| compound | space group | system | functional | remark | elongation along the sheet normal [Å] |
|---|---|---|---|---|---|
| Ir (iridium) | Fm-3m | (111) cleavage through a layer of interstitial B, B in the uncleaved crystal, B areal density 3.91 nm⁻², i.e. 1 per 4 primitive 2D cells, uncharged cell, interlayer spacing 2.22 Å at the cut | r2SCAN | estimated from the stress that remains | 0.21 |
| Cu (copper) | Fm-3m | (100) cleavage through a layer of substitutional Ir on Cu sites, Ir in the uncleaved crystal, Ir areal density 3.92 nm⁻², i.e. 1 per 4 primitive 2D cells, uncharged cell, interlayer spacing 1.79 Å at the cut | r2SCAN | estimated from the stress that remains | 0.09 |